| Compound | Space group | Method | ΔH_f [eV/atom] |
|---|---|---|---|
| tetragonal TlHBr₂ | I4/mcm, No. 140 | r2SCAN+rVV10 | -0.6 |
| tetragonal Ca₈As₅Se | I4̄, No. 82 | r2SCAN+rVV10 | -1.5 |